{"formula": "(001)-oriented orthorhombic Pb2S3Sn surface", "sg": "Immm", "case": "slab thickness = 12.4 Å", "xc": "HSEsol", "electron affinity χ [eV]": 3.21}
{"formula": "MnFePdNi", "sg": "P4mm", "case": "(110) surface, 3.8 Å film", "xc": "PBEsol", "E_surf [J m⁻²]": 2.10}
{"formula": "(11-20)-oriented rhombohedral ClF3Sr2 surface", "sg": "R3m", "case": "slab thickness = 4.2 Å", "xc": "PBE", "electron affinity χ [eV]": 1.65}
{"formula": "cobalt (Co)", "case": "slab cut parallel to the (0001) plane, approximately 8 Å thick", "xc": "RPBE", "calculated band gap [eV]": 0.00}
{"formula": "(11-20)-oriented hexagonal HfZr surface", "sg": "P-6m2", "case": "slab thickness = 7.9 Å", "xc": "PBEsol", "E_surf [J m⁻²]": 1.93}
{"formula": "galena (lead sulphide)", "case": "neutral S antisite on the Pb site (SPb), 32-site supercell, μ_S at the S-rich limit", "xc": "MACE-MPA-0 (machine-learned potential)", "E_form [eV]": 1.56}
{"formula": "spinel zinc indate", "sg": "Fd-3m", "xc": "PBE", "calculated band gap [eV]": 1.16}
{"formula": "(010)-oriented orthorhombic PtSi2Ti surface", "sg": "Pmc2_1", "case": "slab thickness = 13.3 Å", "xc": "optB86b-vdW", "calculated band gap [eV]": 0.00}
{"formula": "trigonal AlC2V", "sg": "P3m1", "case": "Al-site Zn (Zn_Al) (4-fold site), 25% Zn-doped, at a (0001) biaxial strain of +2% (ordered structure's axes)", "xc": "PBEsol", "lattice parameter a [Å]": 3.465, "c [Å]": 8.245, "average of the 4 shortest interatomic distances from the doping site [Å]": 2.102, "volume change per atom [%]": -0.328}
{"formula": "(101)-oriented tetragonal Al5Cu4Fe surface", "sg": "P4/mmm", "case": "slab thickness = 8.6 Å", "xc": "PBEsol", "remark": "doubtful", "E_vac − EF [eV]": 4.49}
{"formula": "monoclinic Al3Ga2NP4", "sg": "Cm", "xc": "SevenNet-0 (machine-learned potential)", "volume per atom [Å³ per atom]": 18.5}
{"formula": "(111)-oriented alpha-tin surface", "sg": "Fd-3m", "case": "7.5 Å thick hydrogen-passivated film", "xc": "PBE", "ionization potential [eV]": 4.62}
{"formula": "AgAu3As4O12", "sg": "C2", "xc": "PBE", "E_form [eV atom⁻¹]": -0.71}
{"formula": "(110)-oriented tetragonal Al4W surface", "sg": "I4/m", "case": "slab thickness = 13.9 Å", "xc": "PBE", "average nearest-neighbor distance [Å]": 2.675, "distance between the top and bottom atomic planes of the slab [Å]": 12.83, "min. internuclear distance [Å]": 2.639}
{"formula": "indium monotelluride (InTe)", "case": "2D sheet", "xc": "HSE06", "electron affinity χ [eV]": 3.64}
{"formula": "monoclinic MoTe4W", "sg": "C2/m", "xc": "rev-vdW-DF2", "calculated direct band gap [eV]": 0.965}
{"formula": "trigonal SSe3W2", "sg": "P3m1", "case": "neutral Se antisite on the W site (SeW) (next to 3 S and 3 Se), 24 atoms/cell", "xc": "GFN1-xTB (tight binding)", "calculated largest Eg near the Fermi energy [eV]": 0.416, "calculated HOMO-LUMO energy gap ΔEHL [eV]": 0.204}
{"formula": "orthorhombic Al2AsInP2", "sg": "Imm2", "case": "neutral As antisite on the In site (AsIn), 30-atom supercell, elemental reference states", "xc": "MACE-MPA-0 (machine-learned potential)", "E_form [eV]": 1.36}
{"formula": "cubic nickel disilicide (NiSi2)", "sg": "Fm-3m", "case": "neutral Si monovacancy (VSi), 24-site supercell, μ_Si at the Si-rich limit", "xc": "PBEsol", "E_form [eV]": 1.03}
{"formula": "rock-salt zirconium mononitride", "case": "Zr-site vanadium, on 1 of 16 sublattice sites", "xc": "PBEsol", "lattice parameter a [Å]": 4.533, "average of the 6 shortest interatomic distances from the doping site [Å]": 2.225, "volume change per atom [%]": -1.412}
{"formula": "tetragonal C4GeSiSn4", "sg": "I-4", "xc": "PBE", "volume per atom [Å³ per atom]": 17.0}
{"formula": "(11-20)-oriented δ1-molybdenum mononitride surface", "case": "slab thickness = 4.3 Å", "xc": "PBE", "average nearest-neighbor distance [Å]": 2.089, "distance between the top and bottom atomic planes of the slab [Å]": 2.717, "min. internuclear distance [Å]": 2.060}
{"formula": "LuTlAsCl", "sg": "R3m", "case": "sheet, 4 layers", "xc": "PBE+D3(BJ)", "remark": "doubtful", "electron affinity χ [eV]": 4.96}
{"formula": "rhombohedral yttrium(III) oxide (Y2O3)", "sg": "R-3c", "xc": "MACE-MPA-0 (machine-learned potential)", "E_form [eV atom⁻¹]": -3.66, "expt.": "Y2O3 (Ia-3): formation enthalpy = -1905.3 kJ/mol (298 K)"}